Calculated properties

Calculations on tetragonal lithium palladium fluoride LiPd2F5 (I41/amd) with r²SCAN yield a volume of 15.0 Å³/atom.